Calculated properties

Calculations on the gas-phase reaction CdCl → Cd + Cl with a collision-limit estimate on ωB97M(2)//PBE0-D3(BJ) (remark: not checked against measurements) yield an upper bound on log10(k∞/s⁻¹) at 200 °C of -6.8, an upper bound on log10(k∞/s⁻¹) at 300 °C of -3.2 and an upper bound on log10(k∞/s⁻¹) at 400 °C of -0.6.

With transition-state theory on optB88-vdW//r2SCAN+rVV10, we obtain for the reaction HfCl4 → HfCl3* + Cl* at a full inhibitor layer of (dimethylamino)trimethylsilane (bound by SiMe3(NMe2) → SiC5H14N* + ½ H2; 2.0 per nm²), less one molecule per cell, on clean Co(0001) surface (1.47 nm² cell, gas at 10 Pa) (remark: not checked against measurements; from a constrained structure, not a true saddle; the product can fall back, so it assumes a further step that takes 1 s; with estimated vibrations) a log10 of the site-normalized net reaction rate in s⁻¹ at 150 °C, with competing channels neglected of -0.7, a log10 of the site-normalized net reaction rate in s⁻¹ at 250 °C, with competing channels neglected of -0.4 and a log10 of the site-normalized net reaction rate in s⁻¹ at 350 °C, with competing channels neglected of -0.1.

With harmonic transition-state theory on r2SCAN+rVV10//rev-vdW-DF2, we obtain for the reaction CHC(C)O* → CCO* + CH* on Mo(110) (remark: the same calculation in rev-vdW-DF2 missed its lab check on barriers) a log10 k_f(200 °C) in s⁻¹ of 8.0, a log10 k_f(300 °C) in s⁻¹ of 8.9, a log10 k_f(400 °C) in s⁻¹ of 9.6 and a base-10 logarithm of the per-site reverse rate constant in s⁻¹ at 300 °C and unit coverages of 0.3.

Calculations on the ionizing electron collision that splits a free NH molecule to give H + N⁺ + 2e with r2SCAN-D4//ωB97X-D3(BJ) (remark: not checked against measurements) yield a thermochemical threshold at 0 K of 18.22 eV.

Calculations on Sr+Zr co-substituted GaN in the zinc blende structure (cation site fractions: Sr 16.7%, Zr 16.7%) (stress-free, one quasi-random Ga32Sr8Zr8N48 cell) with DFT-PBEsol (remark: the same calculation in HSE06 missed its lab check) yield a calculated band gap E_g (counting any defect levels) of 1.2 eV.

Calculations on interstitial Al in Al3Sc (space group Pm-3m) with DFT-r2SCAN (remark: not checked against measurements) yield an E_f,eff (300 °C, stoichiometric composition) of 3.09 eV.

With HISS + one-dimensional multiphonon theory with HSE06 coupling, we obtain for a silicon interstitial in β-Si3N4 (net spin 1 μB at charge +3 and 0 μB at charge +2, in a metastable form at charge +2) (remark: the repulsion is overstated; such values missed their lab check badly, and real capture can be far faster) a hole trapping cross-section at room temperature, direct multiphonon mechanism, trap charge +2 before capture of 4.3e-24 cm².

With RPBE, we obtain for an isolated Mo adatom on the clean, W-terminated WC(0001) surface (remark: the same calculation in r2SCAN+rVV10 missed its lab check on barriers) a hopping barrier along the easiest diffusion direction of 0.431 eV.

With ωB97M-V//ωB97X-D3(BJ), we obtain for the gas-phase dissociative ionization e⁻ + CH2FCH2F → CH2FCH2⁺ (rearranged) + F + 2 e⁻ (parent molecule: 1,2-difluoroethane) a thermochemical threshold at 0 K of 12.39 eV.

Calculations on Sn-doped antipolar orthorhombic Pbca HfO2 with 6.25% of the cation sites occupied by Sn (stress-free, one quasi-random Hf30Sn2O64 cell) with DFT-r2SCAN (remark: not checked against measurements) yield a shortest lattice parameter of the pseudocubic cell of 5.006 Å, a b_pc (a_pc ≤ b_pc ≤ c_pc) of 5.062 Å and a longest pseudocubic lattice parameter of 5.227 Å.

Calculations on gaseous Ni(CO)2(PMe3)⁺ (doublet, cation of: dicarbonyl(trimethylphosphine)nickel) with ωB97X-D3(BJ) yield a max Hirshfeld ρ_spin on one CO ligand of 0.03 and a Hirshfeld spin population on the PMe3 ligand of 0.04.

Calculations on a coherent rutile TiO2/ZrO2 multilayer with periodic (110) stacking (2 and 2 cation planes in turn, stress-free, space group P-1, the ideal rutile cell's axes a ≤ b, single domain at 0 K and fixed strain) with DFT (LDA) (remark: the same calculation in r2SCAN+rVV10 missed its lab check; undoped rutile TiO2 comes out much too soft) yield an out-of-plane dielectric constant between fields of ±1 MV/cm of 50.6, a change in cross-plane polarization from 0 to 1 MV/cm of 4.39 μC/cm2 and a volumetric energy density on charging to 1 MV cm⁻¹ perpendicular to the layer planes of 2.19 J/cm³.

Calculations on an interstitial hydrogen atom paired with an oxygen interstitial in hexagonal La2O3 (charge 0, spin 1/2, about Cs symmetry, nucleus: La with 7 O at 2.30 to 3.00 Å and 1 H at 2.70 Å, 2.54 Å from the atom with the most spin, mean of 2 alike) with DD-PBE0 on HSE06 geometries (remark: this charge is never the stable one) yield a spin density integrated over the atom's Voronoi cell of -0.009 electrons.

Calculations on the reaction BuSH → SBu* + H* (by S-H scission, opening one of the surface's Si-Ge bonds; BuSH = butanethiol) on Si0.5Ge0.5(100), with OH on each dimer's Si and H on its Ge, on alternate sides of the row (1.22 nm² cell) with HSE06-D3(BJ)//r2SCAN+rVV10 (remark: not checked against measurements; one random arrangement of the alloy) yield an energy of the adsorbed products relative to the separated reactants of -0.85 eV.

With r2SCAN+rVV10, we obtain for polar orthorhombic (Pca21) HfO2 with Ti on 25% of the cation sites (stress-free, one quasi-random Hf24Ti8O64 cell, single domain, axis 1 the long one and 3 along the polarization as counted from fluorite) (remark: not checked against measurements) a 33 component of the piezoelectric stress tensor e of -2.07 C/m2, a 31 component of the piezoelectric stress tensor e of -4.15 C/m2, a 32 component of the piezoelectric stress tensor e of -2.63 C/m2, a 15 component of the piezoelectric stress tensor e of -0.84 C/m2 and a 24 component of the piezoelectric stress tensor e of 0.77 C/m2.

Calculations on the loss of one F atom from adsorbed AlF2 to the Al/Co-terminated CoAl(110) surface, leaving AlF* and F* with rev-vdW-DF2 yield an Al-F separation at the saddle point for the dissociating bond of 2.69 Å, a ν_imag of the transition state (magnitude, slab frozen) of 136 cm^-1, a net charge on the adsorbate at the saddle point (Bader partitioning) of -0.04 e and a ZPE correction to E_a,fwd of -0.02 eV.

Calculations on ZnEt2 adsorbed on GaN(0001), with OH on three in four of the top Ga atoms and H2O on the rest (coverage 0.95 per nm², intact) with r2SCAN+rVV10 (remark: not checked against measurements; the slab has an unscreened polarization field; the surface is metastable, as it has a lower form) yield an adsorption energy (negative if bound) of -0.66 eV.

Calculations on a Zn atom (bonded to 4 O; 3.31 Å from the defect) at an O vacancy (charge 0; the missing O was bonded to 2 In and 2 Zn; nearest metals In at 1.4 Å, Zn at 2.1 Å, In at 2.7 Å, Zn at 3.2 Å and Zn at 3.3 Å) in amorphous In-Zn mixed oxide with a molar In-to-Zn ratio of 1:3 with LAK on r2SCAN geometries (remark: such values missed their lab check; a learned potential made the glass; includes a lasting rearrangement of the glass; the sign means little, as η is near 1) yield a ⁶⁷Zn quadrupole coupling constant (C_Q) of -16.3 MHz.

Calculations on niobium vacancy migration in Nb2N (space group P-31m, #162) (self-diffusion) with PBEsol on r2SCAN geometries (remark: not checked against measurements; activation energies built on it missed their lab check) yield an E_m in the (001) plane of 3.21 eV and an upper bound on the migration barrier for three-dimensional diffusion of 3.77 eV.

Calculations on Cu2As (space group P4/nmm, #129) (r2SCAN structure) with r2SCAN + SOC yield a ρλ along the a axis at constant λ of 9.48 ×10⁻¹⁶ Ω m², a product of bulk resistivity and electron mean free path for current along c, with constant mean free path of 13.1 ×10⁻¹⁶ Ω m² and a resistivity-mean free path product ρλ in the constant-λ approximation (from the orientationally averaged conductivity) of 10.5 ×10⁻¹⁶ Ω m².

With DFT-r2SCAN, we obtain for an O atom (bonded to 1 Ga and 2 Zn; 3.45 Å from the defect) at an O vacancy holding one H (charge +1; as H on metal; the missing O was bonded to 1 Ga and 2 Zn; nearest metals Ga at 1.7 Å, Zn at 2.0 Å, Ga at 3.0 Å, Zn at 3.1 Å and Ga at 3.7 Å) in low-density non-crystalline InGaZnO4 (mass density 5.53 g/cm³) (remark: not checked against measurements; a learned potential made the glass; without the cell's charged background, about 0.2 eV higher per unit of positive charge; with the core hole its sign may differ) an initial-state O 1s binding energy relative to the average for oxygen in the defect-free film of 0.07 eV and a ΔE_B(O 1s, initial state) with respect to the same site in the defect-free cell of 0.08 eV.

Calculations on a Zn atom (bonded to 3 O; 2.58 Å from the defect) at interstitial H (charge -1; as a hydroxyl; nearest metals Zn at 2.6 Å, Zn at 2.6 Å, Zn at 2.6 Å, Zn at 2.7 Å and Zn at 2.7 Å) in amorphous Ga-Zn mixed oxide with a molar Ga-to-Zn ratio of 2:1 with DFT-r2SCAN (remark: not checked against measurements; a learned potential made the glass; metals trap two of the electrons, and in HSE06 such forms are almost never as stable as charge +1; includes a lasting rearrangement of the glass; without the cell's charged background, about 0.2 eV higher per unit of positive charge; with the core hole its sign may differ) yield an initial-state Zn 1s binding energy relative to the average for zinc in the defect-free film of 0.22 eV and a ΔE_B(Zn 1s, initial state) with respect to the same site in the defect-free cell of -0.35 eV.

With DFT-HSE06, we obtain for one added water molecule (whole or as two hydroxyls) in amorphous Ga-Zn oxide (Ga:Zn = 1:5) (at a site beside a void where it rests at charge 0 as two hydroxyls, with O bonded to Ga at 1.83 Å, Zn at 1.89 Å, and O bonded to Zn at 1.97 Å, Zn at 2.07 Å) (remark: a learned potential made the glass; not checked against measurements, and a related check on crystals missed; one site in one model; includes a lasting rearrangement of the glass) a dissociation energy ΔE_diss (intact molecule → two hydroxyls) of -0.05 eV.

Calculations on ScIr3B (space group Pm-3m, #221) (r2SCAN structure) with PBEsol + Boltzmann transport with a constant mean free path (remark: the same calculation in r2SCAN missed its lab check) yield an ordinary R_H at 295 K (low-field limit, negative if electron-like) of 0.463 ×10⁻¹⁰ m³/C.